DFT results

- (2×1) Si(001) with H termination everywhere else, band of the Ge-Si stretch of SiH3 bonded to Ge (2 modes per cell) at the reacting site after the step Si2H6(g) → SiH3* + SiH3* (at neighbouring atoms of two dimers in one row (bare Ge and bare Ge)), simulation cell of 2.4 nm²: DFT-PBEsol (remark: not checked against measurements; the product may have lower forms) per-cell infrared absorption intensity for light polarized normal to the surface 0.0 km/mol
- α-cristobalite SiO2(101) with 4.9 single silanols per nm², band of the bend of OH bonded to Hf and Si (the lower in wavenumber of 2 such; one mode per cell) at the reacting site before the step Hf-O-H* + SiCl4 → Hf-O-SiCl3* + HCl (earlier: HfCl4 binds at O-H and loses Cl as HCl, then H2O replaces the grafted group's Cl with OH, releasing HCl (three times)), 1.6 nm² cell: DFT-PBEsol (remark: not checked against measurements; less sure, as it couples to atoms that were held) per-cell infrared absorption intensity for light polarized normal to the surface 24 km/mol